Computed values

HSE06 on r²SCAN+rVV10 geometries predicts that a freestanding (001)-oriented film of TiO2 in the α-PbO2 structure (Pbcn, 5 cation layers thick) (indexed with a = 4.5 Å, b = 5.5 Å, c = 4.9 Å, no adsorbates) (remark: not checked against measurements; these methods wrongly put other TiO2 phases below rutile) has an energy relative to the bulk rutile (P42/mnm) phase of 368.9 meV per cation and an energy of the crystal that it was cut from relative to the bulk rutile (P42/mnm) phase of -6.7 meV per cation.